Computed values

Compound & Space group & System & Method & Remark & Result \\
\hline
BaIn2SiSe2S4(11-20) slab & No. 144 & against: water & band alignment (HSE06, as a correction to r2SCAN+rVV10) & - & height of the HSE06 conduction band edge above the water reduction level at pH 7 0.71 eV; depth of the valence band edge below the water oxidation level at pH 7 with the HSE06 hybrid functional 1.08 eV; lesser of the H₂ and O₂ evolution margins in neutral water at the lowest-energy facet with the HSE06 hybrid functional 0.71 eV \\
NaInS2(10-14) slab & No. 166 & against: water & band alignment (HSE06, as a correction to r2SCAN+rVV10) & - & height of the HSE06 conduction band edge above the water reduction level at pH 7 0.88 eV; depth of the valence band edge below the water oxidation level at pH 7 with the HSE06 hybrid functional 0.78 eV; lesser of the H₂ and O₂ evolution margins in neutral water at the lowest-energy facet with the HSE06 hybrid functional 0.78 eV \\
Li2CdSiSe4(010) slab & No. 31 & against: water & band alignment (HSE06, as a correction to r2SCAN+rVV10) & - & height of the HSE06 conduction band edge above the water reduction level at pH 7 0.78 eV; depth of the valence band edge below the water oxidation level at pH 7 with the HSE06 hybrid functional 1.02 eV; lesser of the H₂ and O₂ evolution margins in neutral water at the lowest-energy facet with the HSE06 hybrid functional 0.78 eV \\
AgNbO3(001) slab & No. 14 & against: water & band alignment (HSE06, as a correction to r2SCAN) & about 1.1 eV less on a face of like energy & height of the HSE06 conduction band edge above the water reduction level at pH 7 -0.44 eV; min(HER margin, OER margin) at pH = 7 from HSE06 -0.44 eV \\
LiCu2B3S6(110) slab & No. 122 & against: water & band alignment (HSE06, as a correction to r2SCAN+rVV10) & - & height of the HSE06 conduction band edge above the water reduction level at pH 7 0.93 eV; depth of the valence band edge below the water oxidation level at pH 7 with the HSE06 hybrid functional 0.65 eV; lesser of the H₂ and O₂ evolution margins in neutral water at the lowest-energy facet with the HSE06 hybrid functional 0.65 eV \\
Li2ZnGeSe2S2 & C2 & (121) surface & band alignment (HSE06, as a correction to r2SCAN+rVV10) & from the mean of two faces 0.3 eV apart; a learned potential puts a cut that couldn't be used 0.06 J/m² lower & height of the HSE06 conduction band edge above the water reduction level at pH 7 0.27 eV; depth of the valence band edge below the water oxidation level at pH 7 with the HSE06 hybrid functional 1.84 eV; lesser of the H₂ and O₂ evolution margins in neutral water at the lowest-energy facet with the HSE06 hybrid functional 0.27 eV \\
Cs4K3NaW4S16(011) slab & No. 1 & against: water & band alignment (HSE06, as a correction to r2SCAN+rVV10) & - & height of the HSE06 conduction band edge above the water reduction level at pH 7 0.98 eV; depth of the valence band edge below the water oxidation level at pH 7 with the HSE06 hybrid functional 0.43 eV; lesser of the H₂ and O₂ evolution margins in neutral water at the lowest-energy facet with the HSE06 hybrid functional 0.43 eV \\
Cu2BeSiS4(110) slab & No. 82 & against: water & band alignment (HSE06, as a correction to r2SCAN+rVV10) & a learned potential puts a cut that couldn't be used 0.14 J/m² lower & height of the HSE06 conduction band edge above the water reduction level at pH 7 0.92 eV; depth of the valence band edge below the water oxidation level at pH 7 with the HSE06 hybrid functional 0.84 eV; min(HER margin, OER margin) at pH = 7 from HSE06 0.84 eV \\
9R-SiC(11-20) slab & - & against: water & band alignment (HSE06, as a correction to r2SCAN+rVV10) & - & height of the HSE06 conduction band edge above the water reduction level at pH 7 0.83 eV; depth of the valence band edge below the water oxidation level at pH 7 with the HSE06 hybrid functional 1.14 eV; lesser of the H₂ and O₂ evolution margins in neutral water at the lowest-energy facet with the HSE06 hybrid functional 0.83 eV \\
MgBeSiC2 & P3m1 & (11-20) surface, against: water & band alignment (HSE06, as a correction to r2SCAN+rVV10) & a learned potential puts a cut that couldn't be used 0.66 J/m² lower & height of the HSE06 conduction band edge above the water reduction level at pH 7 1.52 eV; depth of the valence band edge below the water oxidation level at pH 7 with the HSE06 hybrid functional -0.55 eV; lesser of the H₂ and O₂ evolution margins in neutral water at the lowest-energy facet with the HSE06 hybrid functional -0.55 eV \\
BaSrZnTeO6(111) slab & No. 134 & - & band alignment (HSE06, as a correction to r2SCAN+rVV10) & - & height of the HSE06 conduction band edge above the water reduction level at pH 7 1.17 eV; depth of the valence band edge below the water oxidation level at pH 7 with the HSE06 hybrid functional 0.61 eV; lesser of the H₂ and O₂ evolution margins in neutral water at the lowest-energy facet with the HSE06 hybrid functional 0.61 eV \\
LiCuSiS3 & Cc & (010) surface, against: water & band alignment (HSE06, as a correction to r2SCAN+rVV10) & a learned potential puts a cut that couldn't be used 0.08 J/m² lower & height of the HSE06 conduction band edge above the water reduction level at pH 7 1.10 eV; depth of the valence band edge below the water oxidation level at pH 7 with the HSE06 hybrid functional 0.82 eV; lesser of the H₂ and O₂ evolution margins in neutral water at the lowest-energy facet with the HSE06 hybrid functional 0.82 eV \\
InNb3O8(010) slab & No. 63 & against: water & band alignment (HSE06, as a correction to r2SCAN) & the crystal distorts in a learned potential & height of the HSE06 conduction band edge above the water reduction level at pH 7 0.34 eV; depth of the valence band edge below the water oxidation level at pH 7 with the HSE06 hybrid functional 0.84 eV; min(HER margin, OER margin) at pH = 7 from HSE06 0.34 eV \\
SnSi35C36(10-10) slab & No. 156 & against: water & band alignment (HSE06, as a correction to r2SCAN+rVV10) & - & height of the HSE06 conduction band edge above the water reduction level at pH 7 1.09 eV; depth of the valence band edge below the water oxidation level at pH 7 with the HSE06 hybrid functional 0.79 eV; min(HER margin, OER margin) at pH = 7 from HSE06 0.79 eV \\
chalcopyrite LiInSe2 & I-42d & (110) surface, against: water & band alignment (HSE06, as a correction to r2SCAN+rVV10) & - & height of the HSE06 conduction band edge above the water reduction level at pH 7 0.14 eV; depth of the valence band edge below the water oxidation level at pH 7 with the HSE06 hybrid functional 1.34 eV; lesser of the H₂ and O₂ evolution margins in neutral water at the lowest-energy facet with the HSE06 hybrid functional 0.14 eV \\
Li6Cd2ZnSi3Se12(010) slab & No. 31 & against: water & band alignment (HSE06, as a correction to r2SCAN+rVV10) & - & height of the HSE06 conduction band edge above the water reduction level at pH 7 0.88 eV; depth of the valence band edge below the water oxidation level at pH 7 with the HSE06 hybrid functional 0.92 eV; lesser of the H₂ and O₂ evolution margins in neutral water at the lowest-energy facet with the HSE06 hybrid functional 0.88 eV \\
Cs3TlW2S8 & Pc & (010) surface, against: water & band alignment (HSE06, as a correction to r2SCAN+rVV10) & - & height of the HSE06 conduction band edge above the water reduction level at pH 7 0.82 eV; depth of the valence band edge below the water oxidation level at pH 7 with the HSE06 hybrid functional 0.84 eV; min(HER margin, OER margin) at pH = 7 from HSE06 0.82 eV \\
MgCd2ZnGe4N8(110) slab & No. 81 & - & band alignment (HSE06, as a correction to r2SCAN+rVV10) & from the mean of two faces 0.4 eV apart & height of the HSE06 conduction band edge above the water reduction level at pH 7 0.40 eV; depth of the valence band edge below the water oxidation level at pH 7 with the HSE06 hybrid functional 1.28 eV; lesser of the H₂ and O₂ evolution margins in neutral water at the lowest-energy facet with the HSE06 hybrid functional 0.40 eV \\
(NH4)2ThW6(HS3)2(S2)4S2Cl12(10-1) slab & No. 2 & against: water & band alignment (HSE06, as a correction to r2SCAN+rVV10) & about 0.8 eV less on a face of like energy & height of the HSE06 conduction band edge above the water reduction level at pH 7 1.15 eV \\
LiAlTe2(010) slab & No. 33 & against: water & band alignment (HSE06, as a correction to r2SCAN+rVV10) & - & height of the HSE06 conduction band edge above the water reduction level at pH 7 1.00 eV; depth of the valence band edge below the water oxidation level at pH 7 with the HSE06 hybrid functional 0.89 eV; lesser of the H₂ and O₂ evolution margins in neutral water at the lowest-energy facet with the HSE06 hybrid functional 0.89 eV \\
Li2ZnSiSe4 & I-42m & (101) surface, against: water & band alignment (HSE06, as a correction to r2SCAN+rVV10) & about 1.9 eV more on a face of like energy & height of the HSE06 conduction band edge above the water reduction level at pH 7 0.49 eV \\
BeZnAsI(0001) slab & No. 156 & - & band alignment (HSE06, as a correction to r2SCAN+rVV10) & from the mean of two unlike faces & height of the HSE06 conduction band edge above the water reduction level at pH 7 1.22 eV; depth of the valence band edge below the water oxidation level at pH 7 with the HSE06 hybrid functional -1.10 eV; lesser of the H₂ and O₂ evolution margins in neutral water at the lowest-energy facet with the HSE06 hybrid functional -1.10 eV \\
SiAsS(100) slab & No. 52 & against: water & band alignment (HSE06, as a correction to r2SCAN+rVV10) & - & height of the HSE06 conduction band edge above the water reduction level at pH 7 0.78 eV; depth of the valence band edge below the water oxidation level at pH 7 with the HSE06 hybrid functional 1.01 eV; lesser of the H₂ and O₂ evolution margins in neutral water at the lowest-energy facet with the HSE06 hybrid functional 0.78 eV \\
Cu2SiSe3 & Cc & (010) surface & band alignment (HSE06, as a correction to r2SCAN+rVV10) & - & height of the HSE06 conduction band edge above the water reduction level at pH 7 -0.06 eV; depth of the valence band edge below the water oxidation level at pH 7 with the HSE06 hybrid functional 0.27 eV; lesser of the H₂ and O₂ evolution margins in neutral water at the lowest-energy facet with the HSE06 hybrid functional -0.06 eV \\
Li2GeSe2S(100) slab & No. 36 & against: water & band alignment (HSE06, as a correction to r2SCAN+rVV10) & - & height of the HSE06 conduction band edge above the water reduction level at pH 7 0.65 eV; depth of the valence band edge below the water oxidation level at pH 7 with the HSE06 hybrid functional 0.91 eV; lesser of the H₂ and O₂ evolution margins in neutral water at the lowest-energy facet with the HSE06 hybrid functional 0.65 eV \\
Mg3CdSe4 & Pmn21 & (010) surface, against: water & band alignment (HSE06, as a correction to r2SCAN+rVV10) & about 0.4 eV more on a face of like energy & height of the HSE06 conduction band edge above the water reduction level at pH 7 0.43 eV; lesser of the H₂ and O₂ evolution margins in neutral water at the lowest-energy facet with the HSE06 hybrid functional 0.43 eV \\
KInSe2(001) slab & No. 15 & atoms: as cut, against: water & band alignment (HSE06, as a correction to r2SCAN+rVV10) & - & height of the HSE06 conduction band edge above the water reduction level at pH 7 0.83 eV; depth of the valence band edge below the water oxidation level at pH 7 with the HSE06 hybrid functional 0.48 eV; min(HER margin, OER margin) at pH = 7 from HSE06 0.48 eV \\
Ba2CdTeO6 & I4/m & (101) surface, against: water & band alignment (HSE06, as a correction to r2SCAN+rVV10) & about 1.7 eV less on a face of like energy & height of the HSE06 conduction band edge above the water reduction level at pH 7 1.64 eV \\
Ba4Zr3TiO12(100) slab & No. 229 & - & band alignment (HSE06, as a correction to r2SCAN+rVV10) & from the mean of two faces 2.2 eV apart & height of the HSE06 conduction band edge above the water reduction level at pH 7 2.70 eV; depth of the valence band edge below the water oxidation level at pH 7 with the HSE06 hybrid functional 0.24 eV; lesser of the H₂ and O₂ evolution margins in neutral water at the lowest-energy facet with the HSE06 hybrid functional 0.24 eV \\
Mg4CdS5(310) slab & No. 87 & against: water & band alignment (HSE06, as a correction to r2SCAN+rVV10) & - & height of the HSE06 conduction band edge above the water reduction level at pH 7 1.33 eV; depth of the valence band edge below the water oxidation level at pH 7 with the HSE06 hybrid functional 0.53 eV; lesser of the H₂ and O₂ evolution margins in neutral water at the lowest-energy facet with the HSE06 hybrid functional 0.53 eV \\